Calculated properties

With DFT-r2SCAN, we obtain for orthorhombic Pt2TmSi (space group Pnma, No. 62) a mean Bader atomic volume of thulium of 13.8 Å³, a mean Bader atomic volume of platinum of 21.4 Å³ and a mean Bader atomic volume of silicon of 11.3 Å³.

Calculations on tetragonal Ga3Au4MgSr2 (space group P-4m2, No. 115) with DFT-r2SCAN yield a mean Bader atomic volume of strontium of 19.2 Å³, a mean Bader atomic volume of magnesium of 7.1 Å³, a mean Bader atomic volume of gold of 29.9 Å³ and a mean Bader atomic volume of gallium of 17.8 Å³.